We ran r2SCAN ΔSCF on HSE06 geometries on an O atom (bonded to 1 Si at 1.59 Å and 1 Ga at 1.78 Å with an angle of 123°; 2.8 Å from the defect's centre; 1.5 Å into the amorphous SiO2 from the interface at the N face (000-1) of GaN) at an N dangling bond (backed by three Ga) with S in place of the N (charge 0; 0.4 Å into the GaN from the interface at the N face (000-1) of GaN) in a stack of GaN/SiO2 heterostructure formed on the polar surfaces of GaN (remark: atoms' shifts narrowly missed their lab check; one small model of the interface) and found that its core-level O 1s binding-energy shift (relative to the same atom without the defect) is -0.35 eV.